[DFT-PBEsol] CoPdGe (Pnma, No. 62) (remark: the magnetic order is undecided): highest magnetic moment on any atom = 0.22 μ_B, μ_0M_s = 0.07 T, absolute DOS spin polarization at EF = 22 %, min(E_non-FM) − EFM = 1 meV per magnetic atom
[DFT-r2SCAN] RbBaHgSb (P4/nmm, No. 129), (001) facet: surface formation energy = 0.32 J m-2
[DFT-r2SCAN] Ca5Ni9 (R3m, No. 160): volume per atom = 16.1 Å3/atom
[DFT-r2SCAN] Ge3SiO8 (P3221): calculated energy band gap = 4.61 eV
[DFT-r2SCAN] BiInO3 (Pna21): bulk modulus = 105 GPa
[r²SCAN+U] La2Cu2O5 (P2/c, No. 13): altermagnetic (AM) stabilisation energy ΔE = min(E_non-AM) − min(EAM) = -6.3 meV per magnetic atom
[DFT-HSE06] HBO2 (metaboric acid) (Pca21, No. 29): calculated direct gap Eg^dir = 9.43 eV
[PBEsol+DMFT at 600 K with a fixed double counting] FeNi4Ga6 (Immm, No. 71), double counting: fixed, bands: pbesol, kelvin: 600: proportion of states on the magnetic ions at the poorer edge of the DMFT band gap, defined as 0 if the gap is absent or set by a broad band = 0.00 %
[r²SCAN+U] MnSi2B2O8 (P21/c, No. 14): volume per atom = 10.2 Å3/atom
[r²SCAN+rVV10] AgCo2InTe6 (P21, No. 4), spin polarisation off: volumetric mass density = 6.89 g/cm3, atomization energy per atom = 3.25 eV atom⁻¹, DOS at EF = 0.534 per eV per atom
[DFT-r2SCAN] MgFeAg2 (P4/nmm) (remark: the magnetic order is undecided): highest magnetic moment on any atom = 3.06 μ_B, μ_0M_s = 0.51 T, absolute DOS spin polarization at EF = 30 %, min(E_non-FM) − EFM = 1 meV per magnetic atom
[DFT-r2SCAN] Cu2GeO5 (R-3m): volumetric mass density = 5.00 g/cm3, energy relative to competing phases = 201 meV atom⁻¹, atomization energy per atom = 4.11 eV atom⁻¹